DFT results

formula	case	theory	relative energy E_rel of the second-lowest vs. the lowest electronic configuration found at 0.3 Å [eV]	relative energy E_rel of the second-lowest vs. the lowest electronic configuration found at 0.35 Å [eV]	relative energy E_rel of the second-lowest vs. the lowest electronic configuration found at 0.5 Å [eV]	relative energy E_rel of the second-lowest vs. the lowest electronic configuration found at 0.6 Å [eV]	relative energy E_rel of the second-lowest vs. the lowest electronic configuration found at 0.7 Å [eV]	relative energy E_rel of the second-lowest vs. the lowest electronic configuration found at 0.8 Å [eV]
an isolated pair of neutral Cr and Tc atoms	lowest electronic state found	scalar-relativistic r2SCAN	0.81	0.54	0.20	0.04	0.53	0.47